First-principles data

DFT (LDA) predicts that the chalcopyrite-type CuPN2 (110) surface (thickness t = 6.2 Å) has an E_surf of 1.9 J/m².
DFT-PBE predicts that the cubic rubidium tetrahydroborate (001) surface [F-43m] (thickness t = 7.0 Å) has an E_surf of 0.1 J/m².
PBE+D3 gives the Mg2SnSiN4 (100) surface [I-4] (thickness t = 9.4 Å) (remark: doubtful: it includes the strain energy of another functional's geometry) an E_surf of 3.1 J/m².
DFT-PBEsol gives the (11-20) surface of SnCSi [P3m1] (5.5 Å film) an E_surf of 1.4 J/m².
PET-OMat-S (machine-learned potential) predicts that the D024 TiNi3 (0001) surface (thickness t = 14.4 Å) has an E_surf of 2.1 J/m².
DFT-PBEsol gives the (010) surface of ScCu3In2O6 [C2/m] (9.8 Å film) an E_surf of 0.9 J/m².
DFT-PBE predicts that the ilmenite-type magnesium metastannate (0001) surface (thickness t = 4.6 Å) (remark: doubtful: it includes the strain energy of another functional's geometry) has an E_surf of 0.9 J/m².
DFT-PBE gives the (100) face of hafnium nickel silicide (HfNiSi2) [Pmn2_1] (thickness t = 7.7 Å) an E_surf of 1.3 J/m².
DFT-PBEsol gives the Zr3Te2S (10-10) surface [R32] (thickness t = 7.4 Å) (remark: doubtful: it includes the strain energy of another functional's geometry) an E_surf of 1.2 J/m².
DFT-r2SCAN predicts that the (100) surface of TaWN2 [Imm2] (8.7 Å film) has an E_surf of 2.4 J/m².
DFT-PBEsol gives the (001) surface of Co2GeSi [P21] (13.7 Å film) (remark: doubtful: it includes the strain energy of another functional's geometry) an E_surf of 2.2 J/m².
DFT-r2SCAN gives the (001) face of titanium niobium nitride (Ti2NbN3) [I4/mmm] (thickness t = 12.8 Å) an E_surf of 1.5 J/m².
DFT-PBEsol gives the (11-20) surface of Cd2Zn3S3Se2 [R3m] (7.9 Å film) (remark: doubtful: it includes the strain energy of another functional's geometry) an E_surf of 0.3 J/m².
DFT-PBE predicts that the (110) face of orthorhombic tridymite (silicon dioxide) [C222_1] (thickness t = 4.4 Å) has an E_surf of 0.5 J/m². In experiments on SiO2 (phase not stated), the mean surface energy is 0.3 J/m².
DFT-PBE predicts that the ordered Mg0.5Zn0.5Te (11-20) surface [R3m] (thickness t = 8.8 Å) (remark: doubtful: it includes the strain energy of another functional's geometry) has an E_surf of 0.2 J/m².
PET-OMat-S (machine-learned potential) predicts that the wurtzite boron monophosphide (11-20) surface [P6_3mc] (thickness t = 4.7 Å) has an E_surf of 1.7 J/m².